formula & symmetry & system & theory & remark & result \\
\hline
Au2In2BiSb & P-4m2 & +3% biaxial strain in the (001) plane & r2SCAN+SOC & doubtful & strain energy E$_{s}$ 13.35 meV atom⁻¹ \\
L12 Pd$_{3}$Sn & - & +1.5% (111) biaxial strain, out-of-plane dimension fixed & r2SCAN & - & strain energy E$_{s}$ 8.093 meV atom⁻¹; average of the two in-plane principal stresses (tension taken as positive) 5.135 GPa \\
tetragonal HgBe$_{4}$S$_{5}$ & I$\bar{4}$m2 & under uniaxial strain of -2% in the [110] direction & r2SCAN & - & strain energy E$_{s}$ 1.925 meV atom⁻¹; applied uniaxial stress (σ > 0 for tension) -1.855 GPa \\
monoclinic Cd$_{2}$Hg$_{2}$SeS$_{2}$Te & Pm & under uniaxial strain of +1% in the [010] direction & Hartree-Fock & - & strain energy E$_{s}$ 0.567 meV atom⁻¹; applied uniaxial stress (σ > 0 for tension) 0.568 GPa \\
monoclinic Cd$_{3}$PBrI$_{2}$ & Pm & under uniaxial strain of +1.5% in the [010] direction, other dimensions fixed & CHGNet 0.3.0 (machine-learned potential) & - & strain energy E$_{s}$ 0.617 meV atom⁻¹; applied uniaxial stress (σ > 0 for tension) 0.306 GPa \\
orthorhombic Rb$_{2}$TlI$_{3}$ & Immm & biaxially strained by +0.75% in the (001) plane & r2SCAN & - & strain energy E$_{s}$ 0.358 meV atom⁻¹; average of the two in-plane principal stresses (tension taken as positive) 0.154 GPa \\
orthorhombic titanium orthosilicate (TiSiO$_{4}$) & Cmmm & under +4.5% shear between [010] and [001] & r2SCAN & - & strain energy E$_{s}$ 7.380 meV atom⁻¹; τ 5.753 GPa \\
orthorhombic HgMgSe$_{2}$ & Pmc2$_{1}$ & biaxially strained by +2.4% in the (001) plane & PBEsol & - & strain energy E$_{s}$ 7.418 meV atom⁻¹; average of the two in-plane principal stresses (tension taken as positive) 1.774 GPa \\
trigonal InGa$_{7}$Se$_{6}$S$_{2}$ & P3m1 & under uniaxial strain of +2% in the [11$\bar{2}$0] direction, other dimensions fixed & r2SCAN+D3(BJ)-ATM & - & strain energy E$_{s}$ 2.960 meV atom⁻¹; applied uniaxial stress (σ > 0 for tension) 1.887 GPa \\
monoclinic ScInN$_{2}$ & C2/m & under uniaxial strain of +1.2% in the [001] direction & PET-OMat-S (machine-learned potential) & - & strain energy E$_{s}$ 1.329 meV atom⁻¹; applied uniaxial stress (σ > 0 for tension) 2.862 GPa \\
cubic ZrAuAl & F$\bar{4}$3m & biaxially strained by -1% in the (001) plane & r2SCAN & - & strain energy E$_{s}$ 2.555 meV atom⁻¹; average of the two in-plane principal stresses (tension taken as positive) -1.986 GPa \\
WO3 & Pbcm & +0.75% uniaxial strain along [100] & PET-OMat-S (machine-learned potential) & doubtful & strain energy E$_{s}$ 0.828 meV atom⁻¹; applied uniaxial stress (σ > 0 for tension) 1.466 GPa \\